DFT results

La6AuZn2 (space group Fmmm), 197Au Mössbauer spectrum by r2SCAN → quadrupole splitting (Au) -0.72 mm/s, field gradient Vzz (Au) -6.25 ×10²¹ V/m², field gradient's asymmetry (Au) 0.77
IrRhB (space group No. 11), 193Ir Mössbauer spectrum by r2SCAN → quadrupole splitting (Ir) -1.66 mm/s, field gradient Vzz (Ir) -10.6 ×10²¹ V/m², field gradient's asymmetry (Ir) 0.36
C2/c Cu6Sn5(110) on I4/mmm TiH2(101) by r2SCAN+rVV10 (remark: the work of separation and contact potential missed their lab checks) → work of separation 1.41 J/m², contact potential 0.30 eV
Ba4P2O (space group No. 64) by r2SCAN + SOC (remark: The undoped crystal's own electrons and holes change the coefficient by 10 μV/K or more up to 10¹⁸ per cm³ at 900 K, and the second set's often at heavier doping and lower temperature too. Those values hang on the gap, and on giving electrons and holes the same relaxation time. r2SCAN usually makes a gap too narrow. HSE06 gives these bands a gap of 1.58 eV) → undoped conductivity over relaxation time (600 K) 4.8e-05 ×10¹⁸ per Ω m s
PtCo3Sc2 (space group No. 194) by r2SCAN + SOC → orbital moments (spins along c, Sc) -0.025 μB, orbital moments (spins along a, Sc) -0.016 μB
P3121 Te(10-10) on Pnnm Bi2O2S(021) by r2SCAN+rVV10 with HSE06 band edges (remark: this method missed its lab check) → conduction offset (film less substrate) 0.25 eV
IrCo5 (space group No. 12) by r2SCAN → field gradient Vzz (Ir) -3.36 ×10²¹ V/m², field gradient's asymmetry (Ir) 0.24, quadrupole coupling size (Ir) 66.4 MHz, highest NQR line (Ir) 33.5 MHz
LuBi3O6 (space group R-3), F on O's site, site 18f at 0.02 0.17 0.87, in the growth that favours it most by r2SCAN with HSE06 band edges → formation energy with Fermi level at valence band top (charge 0) 0.68 eV
Ca5Rh19P12 (space group P-62m) by r2SCAN → lowest plasmon 19.49 eV, width of hyperbolic range 0.00 eV
CaMg3(CO3)4 (space group R32), at 600 K by r2SCAN → four phonon percent of heat carrying phonons scattering 29, tunnelling percent of conductivity 35
K3NaV2Cl9 (space group C2/m) by r2SCAN+U+rVV10 shifted to the HSE06 gap → calculated onset above band gap 0.00 eV, onset of direct absorption at 10 per μm 0.58 eV, direct absorption at 589 nm 0.00 per μm, efficiency of an ideal solar cell 0.5 μm thick by direct absorption 5.4 %
LaSbSe (space group No. 129) by r2SCAN+rVV10 → lowest plasmon 14.56 eV, daylight through a 10 nm film 53 %, width of hyperbolic range 0.67 eV
AuNpP2O8 (space group No. 2), 197Au Mössbauer spectrum by r2SCAN → quadrupole splitting (Au) -3.60 mm/s, field gradient Vzz (Au) -33.8 ×10²¹ V/m², field gradient's asymmetry (Au) 0.20
Sm(0001)/GaF3(0001) junction by r2SCAN+rVV10 → interface dipole -2.81 eV
ZnNaK2F6 (space group No. 225) by r2SCAN → spin wave stiffness 403 meV Å², exchange stiffness 1.2 pJ/m
TaWCo6 (space group P-6m2) by r2SCAN + SOC → orbital moments (spins along c, W) -0.003 μB, orbital moments (spins along [120], Ta) -0.002 μB, orbital moments (spins along [120], W) 0.009 μB